DFT results

Crystal, System, Functional, Calculated smallest direct gap [eV]
rhombohedral BiAlO3, "(11-20) facet, 8.0 Å film", r²SCAN, 2.564